- FeMnSb2O6 in Cm: DFT-PBE ⟨dNN⟩ (Sb site, 3-fold coordination) 2.066 Å
- LaSbTe3 in P2_1/m: DFT-PBE ⟨dNN⟩ (Sb site, 3-fold coordination) 2.824 Å